a free-standing (100) film of 6 cation layers cut from rock salt (Fm-3m) MgO, bare by r2SCAN+rVV10 (remark: not checked against measurements) => spacing between cation layers 1 and 2 (counted from the surface, mean of both faces) 2.071 Å, spacing between cation layers 2 and 3 (counted from the surface, mean of both faces) 2.097 Å, spacing between cation layers 3 and 4 (counted from the surface, mean of both faces) 2.092 Å
freestanding (100)-oriented tetragonal HfO2 (P42/nmc) thin film with a thickness of 8 cation layers, hkl in the 3.6 × 3.6 × 5.2 Å cell setting, O → 2 F substitution at a coverage of 1 per 37 Å² on each surface by r2SCAN+rVV10 (remark: not checked against measurements; it may have no barrier to the lower form; only metastable) => spacing between cation layers 1 and 2 (counted from the face with the higher vacuum level) 1.622 Å, spacing between cation layers 2 and 3 (counted from the face with the higher vacuum level) 1.863 Å, spacing between cation layers 3 and 4 (counted from the face with the higher vacuum level) 1.748 Å, spacing between cation layers 4 and 5 (counted from the face with the higher vacuum level) 1.862 Å, spacing between cation layers 5 and 6 (counted from the face with the higher vacuum level) 1.652 Å, spacing between cation layers 6 and 7 (counted from the face with the higher vacuum level) 2.087 Å
nonpolar o-phase (Pbcn) ZrO2 (101) film with 7 layers of metal ions and vacuum on both sides, clean slab, indexed to a 5.0 × 5.6 × 5.2 Å bulk cell by r2SCAN+rVV10 (remark: not checked against measurements; the Pbcn crystal isn't quite a minimum) => spacing between cation layers 1 and 2 (counted from the face with the higher vacuum level) 1.295 Å, spacing between cation layers 2 and 3 (counted from the face with the higher vacuum level) 2.079 Å, spacing between cation layers 3 and 4 (counted from the face with the higher vacuum level) 1.712 Å, spacing between cation layers 4 and 5 (counted from the face with the higher vacuum level) 1.782 Å, spacing between cation layers 5 and 6 (counted from the face with the higher vacuum level) 2.090 Å, spacing between cation layers 6 and 7 (counted from the face with the higher vacuum level) 1.253 Å
Pca2_1 Hf0.5Zr0.5O2 (010) slab in vacuum (6 cation layers), polar along c, Hf and Zr ordered in alternate layers, after adsorption of 2 HCl on each face of the 27 Å² cell by r2SCAN+rVV10 (remark: not checked against measurements) => spacing between cation layers 1 and 2 (counted from the surface, mean of both faces) 2.299 Å, spacing between cation layers 2 and 3 (counted from the surface, mean of both faces) 2.695 Å, spacing between cation layers 3 and 4 (counted from the surface, mean of both faces) 2.333 Å
a free-standing (100) film of 6 cation layers cut from brookite (Pbca) TiO2, indexed on a 9.2 × 5.4 × 5.1 Å cell, with 4 H2O taken up on each face per 28 Å² cell by r2SCAN+rVV10 (remark: not checked against measurements) => spacing between cation layers 1 and 2 (counted from the surface, mean of both faces) 2.326 Å, spacing between cation layers 2 and 3 (counted from the surface, mean of both faces) 2.216 Å, spacing between cation layers 3 and 4 (counted from the surface, mean of both faces) 2.353 Å
a free-standing (01-12) film of 4 cation layers cut from α (corundum, R-3c) Ga2O3, indexed on a 5.0 × 5.0 × 13.4 Å cell, bare by r2SCAN+rVV10 (remark: not checked against measurements) => spacing between cation layers 1 and 2 (counted from the surface, mean of both faces) 1.347 Å, spacing between cation layers 2 and 3 (counted from the surface, mean of both faces) 2.233 Å
unsupported monoclinic θ-Al2O3(010) film (C2/m, 3 cation layers), clean slab, indexed to a 11.8 × 2.9 × 5.6 Å bulk cell by r2SCAN+rVV10 (remark: not checked against measurements; the film left that phase as it relaxed, and what it became depends on the search) => spacing between cation layers 1 and 2 (counted from the surface, mean of both faces) 1.484 Å
freestanding (11-20)-oriented film of wurtzite AlN (P63mc, 10 cation layers thick), adsorbate-free by r2SCAN+rVV10 (remark: not checked against measurements) => spacing between cation layers 1 and 2 (counted from the surface, mean of both faces) 1.318 Å, spacing between cation layers 2 and 3 (counted from the surface, mean of both faces) 1.611 Å, spacing between cation layers 3 and 4 (counted from the surface, mean of both faces) 1.536 Å, spacing between cation layers 4 and 5 (counted from the surface, mean of both faces) 1.557 Å, spacing between cation layers 5 and 6 (counted from the surface, mean of both faces) 1.548 Å
isolated slab of 9 cation layers cleaved from bulk Fm-3m fluorite CeO2 parallel to (110), adsorbate-free by r2SCAN+rVV10 (remark: not checked against measurements) => spacing between cation layers 1 and 2 (counted from the surface, mean of both faces) 1.663 Å, spacing between cation layers 2 and 3 (counted from the surface, mean of both faces) 2.044 Å, spacing between cation layers 3 and 4 (counted from the surface, mean of both faces) 1.872 Å, spacing between cation layers 4 and 5 (counted from the surface, mean of both faces) 1.932 Å
free-standing (100) film of 4 cation layers cut from body-centred tetragonal (P42/mnm) ZnO, clean slab, indexed to a 5.5 × 5.5 × 3.3 Å bulk cell by r2SCAN+rVV10 (remark: not checked against measurements) => spacing between cation layers 1 and 2 (counted from the surface, mean of both faces) 2.613 Å, spacing between cation layers 2 and 3 (counted from the surface, mean of both faces) 2.690 Å